Calculated properties

Pnma NaMgF3 (010) deposited on Pnma MoO3 (100) was studied in r²SCAN+rVV10 with HSE06 band edges, where its valence band offset (NaMgF3 relative to MoO3) equals 0.673 eV and its conduction band offset (NaMgF3 relative to MoO3) equals 7.08 eV.
Within r²SCAN+rVV10 with HSE06 band edges, Fm-3m LiF(100) on Cmc21 Bi2GeO5(110) is found to have a valence band offset (LiF relative to Bi2GeO5) of -2.58 eV and a conduction band offset (LiF relative to Bi2GeO5) of 5.74 eV.
I4/mmm Ca4Sb2O (001) deposited on Imm2 SrSi6N8 (100) was studied in r²SCAN+rVV10 with HSE06 band edges, where its valence band offset (Ca4Sb2O relative to SrSi6N8) equals 2.43 eV and its conduction band offset (Ca4Sb2O relative to SrSi6N8) equals -0.644 eV.
P3221 SiO2 (01-11) deposited on Pmc21 ScAlN2 (010) [wurtzite (10-10)], fit 3 was studied in r²SCAN+rVV10 with HSE06 band edges, where its valence band offset (SiO2 relative to ScAlN2) equals -3.17 eV and its conduction band offset (SiO2 relative to ScAlN2) equals 0.488 eV.
F-43m ZnTe(110) on Ama2 Sr2SnS4(100) was studied in r²SCAN+rVV10 with HSE06 band edges, where its valence band offset (ZnTe relative to Sr2SnS4) equals 1.28 eV and its conduction band offset (ZnTe relative to Sr2SnS4) equals -0.271 eV.
Cc Cu2SiS3 (010) deposited on F-43m InP (110) was studied in r²SCAN+rVV10 with HSE06 band edges, where its valence band offset (Cu2SiS3 relative to InP) equals 0.0319 eV and its conduction band offset (Cu2SiS3 relative to InP) equals 1.16 eV.
Within r²SCAN+rVV10 with HSE06 band edges, I41/a SrZnF4(001) on Fd-3m Ge(100) is found to have a valence band offset (SrZnF4 relative to Ge) of -6.29 eV and a conduction band offset (SrZnF4 relative to Ge) of 0.697 eV.
Within r²SCAN+rVV10 with HSE06 band edges, P63/mmc GaS (0001) deposited on R-3 In6WO12 (12-3-1), fit 2 is found to have a valence band offset (GaS relative to In6WO12) of 1.60 eV and a conduction band offset (GaS relative to In6WO12) of 0.158 eV.
Fm-3m MgO (100) deposited on P63/mmc BN (0001) was studied in r²SCAN+rVV10 with HSE06 band edges, where its valence band offset (MgO relative to BN) equals 0.403 eV and its conduction band offset (MgO relative to BN) equals 1.58 eV.
Pm-3m KZnF3(110) on R3m BaTiO3(11-20) was studied in r²SCAN+rVV10 with HSE06 band edges, where its valence band offset (KZnF3 relative to BaTiO3) equals -1.63 eV and its conduction band offset (KZnF3 relative to BaTiO3) equals 1.08 eV.
Fm-3m LiCl(100) on R-3m KPrO2(10-14), fit 2 was studied in r²SCAN+rVV10 with HSE06 band edges (remark: 4f levels left out), where its valence band offset (LiCl relative to KPrO2) equals -2.01 eV and its conduction band offset (LiCl relative to KPrO2) equals 0.857 eV.
Within r²SCAN+rVV10 with HSE06 band edges, Pm-3m KMgF3 (100) deposited on I4/mmm SrO2 (001) is found to have a valence band offset (KMgF3 relative to SrO2) of -3.06 eV and a conduction band offset (KMgF3 relative to SrO2) of 2.04 eV.
I-42d CdSnAs2 (101) deposited on Cmcm CaSO4 (100) was studied in r²SCAN+rVV10 with HSE06 band edges, where its valence band offset (CdSnAs2 relative to CaSO4) equals 3.82 eV and its conduction band offset (CdSnAs2 relative to CaSO4) equals -4.10 eV.
Fm-3m SrO (100) deposited on P2/c ScTaO4 (110) was studied in r²SCAN+rVV10 with HSE06 band edges, where its valence band offset (SrO relative to ScTaO4) equals 2.12 eV and its conduction band offset (SrO relative to ScTaO4) equals 1.10 eV.
Within r²SCAN+rVV10 with HSE06 band edges, Pm-3m ScF3 (110) deposited on Pnma MoO3 (100) is found to have a valence band offset (ScF3 relative to MoO3) of -1.69 eV and a conduction band offset (ScF3 relative to MoO3) of 3.90 eV.
Within r²SCAN+rVV10 with HSE06 band edges, Pna21 ZnCl2 (100) deposited on Pmn21 Cu2CdSiS4 (010) is found to have a valence band offset (ZnCl2 relative to Cu2CdSiS4) of -2.24 eV and a conduction band offset (ZnCl2 relative to Cu2CdSiS4) of 0.966 eV.